According to r2SCAN+rVV10 shifted to the HSE06 gap, monoclinic C<sub>4</sub>H<sub>2</sub>Ag<sub>2</sub>O<sub>4</sub> [No. 14] has a refractive index at long wavelengths of 1.97, an electronic permittivity of 3.87, a refractive index at 589 nm of 2.04, a birefringence at long wavelengths of 0.201, a birefringence at 589 nm of 0.257 and a Abbe number of 14.
According to r2SCAN shifted to the HSE06 gap, InSe2O5F [C2221] has a refractive index at long wavelengths of 1.84, an electronic permittivity of 3.40, a refractive index at 589 nm of 1.88, a birefringence at long wavelengths of 0.043, a birefringence at 589 nm of 0.045 and a Abbe number of 32.